{"formula": "ordered Sr₀.₇₅Ca₀.₂₅O", "sg": "Pm3̄m", "case": "neutral V_O defect (next to 2 Ca and 4 Sr), 32-atom supercell, referenced to the pure elements", "xc": "r2SCAN meta-GGA", "ΔEf [eV]": 6.8}
{"formula": "Mo₂W₅Nb", "sg": "C2/m", "case": "neutral V_Mo defect, 24-atom supercell, referenced to the pure elements", "xc": "HSE06 hybrid DFT", "remark": "doubtful: it includes the strain energy of another functional's geometry", "ΔEf [eV]": 4.5}